First-principles data

Q: What does mBEEF give for Co replacing Ni (CoNi) (9-fold site) in MgScNi (P31m) (1 in 9)?
A: The mean density of states in a window of roughly ±0.4 eV centred on EF is 0.787 states/eV per atom.

Q: What does HSE06 hybrid DFT give for a (10-11) film of CoNi2Al2 (about 9 Å thick (on the ordered crystal's own axes), with Cu for the outermost Al)?
A: The theoretical electronic band gap is 0.00 eV.

Task: estimate the HSEsol result for Mn4OsGe (Cmmm).
Answer: mean density of states in a window of roughly ±0.4 eV centred on EF 0.527 states/eV per atom, spin polarization near the Fermi level -24.63 % and largest atomic spin magnetic moment 3.824 μB

Task: estimate the DFT (PBEsol) result for a neutral Cu vacancy defect (VCu) (site 3 of 4) in Mg3YCu8 (P1) (36-atom cell).
Answer: mean density of states in a window of roughly ±0.4 eV centred on EF 0.457 states/eV per atom

Q: What does r2SCAN meta-GGA give for a neutral Rb vacancy defect (VRb) (4-fold site) in Rb4NiO4 (C2/m) (36-atom cell)?
A: The mean density of states in a window of roughly ±0.4 eV centred on EF is 0.433 states/eV per atom, the spin polarization near the Fermi level is -88.45 %, the cell spin magnetic moment is 9 μB and the largest atomic spin magnetic moment is 0.963 μB.

Q: What does r2SCAN+SOC give for a neutral Al antisite on the Zr site (AlZr) in Zr2NiAl8 (P4/mmm) (33-atom cell, from the pure elements)?
A: The formation enthalpy is 2.40 eV.

Q: What does DFT-LDA give for Br replacing Se (BrSe) (site 1 of 4) in Sc2GeSe4 (R3m) (1 in 16) (remark: doubtful: it includes the strain energy of another functional's geometry)?
A: The substitution energy is -0.72 eV.

Task: estimate the r2SCAN+SOC result for a neutral Zr antisite on the Ag site (ZrAg) (12-fold site) in ZrAg2In (P4mm) (32-atom cell, from the pure elements) (remark: doubtful: it includes the strain energy of another functional's geometry).
Answer: formation enthalpy 0.04 eV